DFT results

- K3BiO4 [P-1, No. 2], (100) facet, 12.1 Å thin film: PET-OMat-S (machine-learned potential) surface energy σ 0.36 J/m2
- BaAgAsTe3 [P21/m], (110) surface, 3.9 Å film: PET-OMAD-S (machine-learned potential) surface energy σ 0.37 J/m2